DFT results

r2SCAN meta-GGA predicts that Zn3CdMgS5 (space group R3m) has a lowest zone-center optical phonon frequency (negative if imaginary) of 34.79 cm⁻¹, a mean clamped-ion dielectric constant of 5.073, a direction-averaged n(0) of 2.252 and an extraordinary minus ordinary refractive index of -0.009.